Computed values

Crystal  Symmetry  System  Method  Result
CdZn2S3  Cc  -  MPB, on r2SCAN with the gap of HSE06  smallest centre-to-centre separation of a waveguide pair at λ = 1550 nm 1875 nm
Y₃InS₆  R3  -  strained cells' levels (r2SCAN, without spin-orbit coupling)  conduction-band deformation potential 0.5 eV
BaCuTeF  P4/nmm  temperature: 300  PET-MAD, anharmonic (SCPH), static frequency at 300 K, on a structure that the potential relaxed and DFT didn't  lowest static optical phonon frequency at Γ (SCPH, ML potential, 300 K) 30 cm^-1
Li2CdGe  Fm-3m  -  r2SCAN+rVV10  spin polarization P of the electric current (P < 0 for minority spin) 0.00 %; root mean square Fermi velocity 9.17 10⁵ m/s; smallest principal plasma frequency 6.51 eV; resistivity × mean free path (ρλ) 11.5 10⁻¹⁶ Ω m²; best-axis resistivity scaling figure of merit ρ0 × λ 11.5 10⁻¹⁶ Ω m²; ρ × λ (worst-case axis) 11.5 10⁻¹⁶ Ω m²
CuGaTeS  I212121  -  r²SCAN  bulk elastic modulus 66 GPa
Mg3HgTe4  I-42m  -  r²SCAN  ρ_calc 4.76 g cm⁻³; ΔE vs. competing phases 10 meV per atom; atomization energy per atom 2.67 eV/atom
WRu₄Ga₃  Im3̄m  -  r²SCAN  shear modulus μ 100 GPa; tensile modulus 266 GPa
AlTiN₂  P4/mmm  -  r²SCAN  inverse absorption coefficient α⁻¹ at 30.4 nm from time-dependent density functional theory 13.2 nm; inverse absorption coefficient α⁻¹ at 58.4 nm from time-dependent density functional theory 6.4 nm; TD-DFT reflectivity R at λ = 30.4 nm 1.57 %; TD-DFT reflectivity R at λ = 58.4 nm 25.6 %
Mg₂GeO₄  R3̄  -  r2SCAN with independent particles and HSE06's gap, where absorption reaches 1 per μm  photon energy at which the absorption coefficient reaches 1 μm⁻¹ 5.55 eV
Y2AlGe3  Pnma  (100) surface  r²SCAN  workfunction 4.12 eV
(211) CsCl-type MnHg surface  -  -  r²SCAN  surface formation energy 0.92 J m-2
SnP3  R-3m  -  derived from Eliashberg theory (on r2SCAN's linear response, with PBEsol's spin-orbit correction)  depairing critical current density in the clean limit 0.43 MA/cm²